DFT results

r2SCAN meta-GGA gives a Ge dangling bond (backed by two Ge and one O) with P in place of the Ge near the interface of SiO2 on Ge(001) (depth in Ge = 0.6 Å, relative to interface 1) (remark: one site in one model; not checked against measurements) a passivation reaction energy (negative if exothermic) exchanging atoms with black P and Ge (Fermi level at mid-gap of Ge) of -0.41 eV.